Calculated properties

Calculations on monoclinic Y6MgAl3 (No. 11) with r²SCAN yield an Y 4d orbital occupancy per atom of 2.2, an occupied Y 4d band centre relative to EF of -1.41 eV, an Al 3p orbital occupancy per atom of 2.3 and an occupied Al 3p band centre relative to EF of -1.84 eV.
With r²SCAN, we obtain for tetragonal BaPt2Ga2 (No. 129) a volume-specific absorption cross-section σ_abs/V of a small sphere in H₂O (400–700 nm) of 26 μm²/μm³ and a volume-specific absorption cross-section σ_abs/V of a small sphere in H₂O (700–1350 nm) of 5.5 μm²/μm³.